Computed values

Formula; Space group; Method; Volume-normalised AFQMC cohesive energy [eV/Å³]
Ba1 O3 Zn2; Immm, orthorhombic; derived from r²SCAN and from AFQMC on cohesion (with the RPA's size correction); 0.3192
Mg3ZnS4; P-43m; derived from r²SCAN and from AFQMC on cohesion (with the RPA's size correction); 0.1727
half-Heusler LiZnAs; F-43m, cubic; derived from r²SCAN and from AFQMC on cohesion (with the RPA's size correction); 0.151
rhombohedral Al4C3; R-3m; derived from r²SCAN and from AFQMC on cohesion (with the RPA's size correction); 0.4806
chalcopyrite-type CuPN2; -; derived from r²SCAN and from AFQMC on cohesion (with the RPA's size correction); 0.4696
Ca1 Li1 N1; Pnma, orthorhombic; derived from r²SCAN and from AFQMC on cohesion (with the RPA's size correction); 0.2474
xenotime-type ScPO4; -; derived from r²SCAN and from AFQMC on cohesion (with the RPA's size correction); 0.5987
N3 Sr1 W1; P1, triclinic; derived from r²SCAN and from AFQMC on cohesion (with the RPA's size correction); 0.3978
K2 O5 Ti2; C2/m, monoclinic; derived from r²SCAN and from AFQMC on cohesion (with the RPA's size correction); 0.3585
Ag2 S2 Sr1; P-3m1, trigonal; derived from r²SCAN and from AFQMC on cohesion (with the RPA's size correction); 0.166
Ca1 P2 Zn2; P-3m1, trigonal; derived from r²SCAN and from AFQMC on cohesion (with the RPA's size correction); 0.1605
wurtzite-derived Zn2PN3; -; derived from r²SCAN and from AFQMC on cohesion (with the RPA's size correction); 0.3853